DFT results

Crystal, Space group, Method, Result
monoclinic Ag₂NiLa₂, C2/m, r²SCAN, interband ε2 (3 eV) 10; interband ε2 (5 eV) 4.0
CaCu2Ge2, P4/nmm, r²SCAN, theoretical band gap 0.00 eV